First-principles data

Fe on Hf's site in HfZrO4 [Cmmm] was studied in DD-RSH-CAM, where its shortest Fe–O separation, defect charge +2 equals 1.93 Å, its Fe displacement from the ideal lattice site, charge state +2 equals 0.15 Å, its shortest Fe–O separation, defect charge -1 equals 2.07 Å, its Fe displacement from the ideal lattice site, charge state -1 equals 0.00 Å, its shortest Fe–O separation, defect charge -2 equals 2.13 Å and its Fe displacement from the ideal lattice site, charge state -2 equals 0.00 Å.

A Fe atom occupying a Ti lattice site (Fe_Ti) in tetragonal perovskite TiBaO₃ was studied in DFT (r2SCAN) (remark: the perfect host is probably unstable at 0 K), where its shortest Fe–O separation, defect charge 0 equals 1.85 Å, its Fe displacement from the ideal lattice site, charge state 0 equals 0.02 Å, its shortest Fe–O separation, defect charge -2 equals 2.05 Å and its Fe displacement from the ideal lattice site, charge state -2 equals 0.09 Å.